Computed values

alpha-Al2O3, La_Al-O_i associate, charge +1, spin 1/2, about C1 symmetry, nucleus: O with 4 Al at 1.86 to 2.02 Å, 2.34 Å from the atom with the most spin | HSE06 | net p spin on the atom (in its PAW sphere) 0.079 electrons
tetragonal SrTiO3, Ag_Ti, charge 0, spin 1/2, about C1 symmetry | HSE06 (remark: this charge is never the stable one; some of the distortion may be the host's own) | net spin on all the Ag atoms 0.37 electrons | net spin on all the O atoms 0.58 electrons | net spin on all the Sr atoms -0.01 electrons | net spin on all the Ti atoms 0.06 electrons
H_Si in C54-TiSi2(131) (Si/Ti termination, site depth 0.5 Å), axes a < b < c, H sits at the side of the vacancy, whose formation is included | rev-vdW-DF2 | height of H above the clean surface's top atoms 0.58 Å | displacement of H from the lattice site 2.24 Å | distance from H to the nearest Si 1.63 Å | distance from H to the nearest Ti 1.94 Å | Bader charge of H -0.61 e | largest displacement of a host atom 0.17 Å
Mo_6/m-ZrO2(-111) (clean surface), unreacted with the surface | r2SCAN+rVV10 (remark: this method missed its lab check) | energy of the heaped or upright form less the flat-lying form -1.35 eV